First-principles data

InGaSb<sub>2</sub> (space group #156)
functional: PET-OMAD-S (machine-learned potential)
C<sub>44</sub>: 18.65 GPa

ferroelectric lithium metatantalate
functional: PET-OMat-S (machine-learned potential)
C<sub>44</sub>: 89.08 GPa
Poisson's ratio from the Hill-averaged bulk and shear moduli: 0.218
longitudinal wave velocity of the polycrystalline aggregate: 5.718 km/s
aggregate shear-wave velocity V<sub>S</sub>: 3.432 km/s
θ<sub>D</sub> from elastic constants: 510.9 K
experiment: C44 = 96 GPa (single crystal, 298 K, constant field), Poisson's ratio = 0.207 (trigonal, 298 K, Hill average of measured adiabatic single-crystal elastic constants), longitudinal speed of sound = 6.2 km/s (single crystal), transverse speed of sound = 3.6 km/s, Debye temperature = 452 K (diffraction, tantalum-rich crystal, X-ray Debye-Waller factor)

KLaHf<sub>2</sub>O<sub>6</sub> (space group #123)
functional: SevenNet-l3i5 (machine-learned potential)
C<sub>44</sub>: 71.53 GPa
Poisson's ratio from the Hill-averaged bulk and shear moduli: 0.274
longitudinal wave velocity of the polycrystalline aggregate: 6.160 km/s
aggregate shear-wave velocity V<sub>S</sub>: 3.438 km/s
θ<sub>D</sub> from elastic constants: 472.5 K

Zn<sub>5</sub>S<sub>3</sub>Te<sub>2</sub> (space group #160)
functional: Stillinger-Weber (force field)
C<sub>44</sub>: 26.00 GPa

Ta (space group Im-3m)
functional: PBE
C<sub>44</sub>: 76.94 GPa
Poisson's ratio from the Hill-averaged bulk and shear moduli: 0.348
longitudinal wave velocity of the polycrystalline aggregate: 4.145 km/s
aggregate shear-wave velocity V<sub>S</sub>: 1.999 km/s
θ<sub>D</sub> from elastic constants: 254.0 K
experiment: C44 = 81.8 GPa (bcc, single crystal, 300 K, adiabatic), Poisson's ratio = 0.35 (annealed), longitudinal speed of sound = 4162 m/s (isotropic, derived from tabulated elastic moduli), transverse speed of sound = 2036 m/s (293 K), Debye temperature = 228 K (resistivity)

SiGe (space group #156)
functional: PET-OMAD-S (machine-learned potential)
C<sub>44</sub>: 39.58 GPa
Poisson's ratio from the Hill-averaged bulk and shear moduli: 0.246
empirically predicted hardness H<sub>V</sub>: 6.998 GPa
longitudinal wave velocity of the polycrystalline aggregate: 5.915 km/s
aggregate shear-wave velocity V<sub>S</sub>: 3.432 km/s
θ<sub>D</sub> from elastic constants: 409.3 K

Ru<sub>4</sub>Sn<sub>3</sub>Si (space group #146)
functional: PET-OMat-S (machine-learned potential)
C<sub>44</sub>: 48.07 GPa
Poisson's ratio from the Hill-averaged bulk and shear moduli: 0.334
longitudinal wave velocity of the polycrystalline aggregate: 4.767 km/s
aggregate shear-wave velocity V<sub>S</sub>: 2.379 km/s
θ<sub>D</sub> from elastic constants: 311.7 K

PtNiAl<sub>3</sub> (space group #156)
functional: MACE-MPA-0 (machine-learned potential)
C<sub>44</sub>: 79.65 GPa

Fe4SeTe3 (space group P-6m2)
functional: PET-OMat-S (machine-learned potential)
C<sub>44</sub>: 17.42 GPa
Poisson's ratio from the Hill-averaged bulk and shear moduli: 0.207
longitudinal wave velocity of the polycrystalline aggregate: 2.786 km/s
aggregate shear-wave velocity V<sub>S</sub>: 1.694 km/s
θ<sub>D</sub> from elastic constants: 211.2 K

Li3Zn (space group Fm-3m), on the lattice of Li3Au
functional: vdW-DF2
C<sub>44</sub>: 17.21 GPa
Poisson's ratio from the Hill-averaged bulk and shear moduli: 0.351

CdTiCo6C2 (space group P4/mmm)
functional: PBEsol
C<sub>44</sub>: 87.77 GPa

wurtzite InAs (space group P63mc)
functional: LDA
remark: doubtful
C<sub>44</sub>: 21.98 GPa
Poisson's ratio from the Hill-averaged bulk and shear moduli: 0.312
empirically predicted hardness H<sub>V</sub>: 3.854 GPa
longitudinal wave velocity of the polycrystalline aggregate: 4.049 km/s
aggregate shear-wave velocity V<sub>S</sub>: 2.116 km/s
θ<sub>D</sub> from elastic constants: 233.1 K
experiment: InAs (F-43m): Poisson's ratio = 0.3, Knoop hardness = 380 kgf/mm², or 3.73 GPa (25 g load, orientation-dependent), longitudinal speed of sound = 4.35 km/s, transverse speed of sound = 2.35 km/s, Debye temperature = 249 K (bulk value)